Mg1 P1 Rb1 [P4/nmm, no. 129] by TPSS → orientationally averaged effective hole mass (harmonic average) 0.750 m0
In2 N1 Ti2 [R-3m, no. 166], neutral O interstitial, 35-atom cell, from the pure elements by BEEF-vdW (remark: doubtful: it includes the strain energy of another functional's geometry) → E_f -2.3 eV
(001)-oriented Cs3 F1 H2 surface [Immm, no. 71], 6.5 Å film by HSE06 → γ_surf 0.2 J/m²
Ca3 Pd2 Sn3 [P-1, no. 2], neutral vacancy on the Ca sublattice (14-fold site), 32-atom cell by r2SCAN → mean radial shift ⟨Δr⟩ of the defect's first neighbours (negative if inward) -0.038 Å, max. displacement of host atoms 0.226 Å
Co1 I3 [R-3, no. 148] by HSE12s+SOC → calculated energy gap 1.4 eV
(100)-oriented Ge2 Mn1 Pd1 Sr1 surface [I-4m2, no. 119], 6.4 Å film by HISS → density of electronic states g(E) within roughly 0.2 eV on either side of the Fermi level 0.288 states/eV per atom, spin polarization near the Fermi level 32.62 %, maximum spin magnetic moment on a single atom 4.204 μ_B
(11-20)-oriented Cs1 S2 Yb1 surface [R-3m, no. 166], 4.0 Å film by SCAN+rVV10 (remark: 4f levels left out) → conduction band minimum below the vacuum level 1.9 eV
A15 Ta3Au [Pm-3n], W substituting for Ta, 1 in 24 by r2SCAN → a-axis length 5.204 Å, mean dopant–neighbour distance over the 14 closest atoms 3.007 Å, ΔV_atom/V_atom -0.398 %